1. gaseous PH2(NH2), name: aminophosphine: G0W0@ωB97X-D3(BJ)//ωB97X-D3(BJ) (remark: not checked against measurements) binding energy of occupied level 6 (counted from the highest, with levels of like energy grouped) 20.4 eV, binding energy of occupied level 7 (counted from the highest, with levels of like energy grouped) 27.6 eV
2. gaseous B(OMe), name: methoxoboron: G0W0@ωB97X-D3(BJ)//ωB97X-D3(BJ) (remark: not checked against measurements) binding energy of occupied level 6 (counted from the highest, with levels of like energy grouped) 24.6 eV, binding energy of occupied level 7 (counted from the highest, with levels of like energy grouped) 33.4 eV
3. gaseous SeHBr, name: bromohydridoselenium: G0W0@ωB97X-D3(BJ)//ωB97X-D3(BJ) (remark: not checked against measurements) binding energy of occupied level 6 (counted from the highest, with levels of like energy grouped) 22.0 eV, binding energy of occupied level 7 (counted from the highest, with levels of like energy grouped) 25.3 eV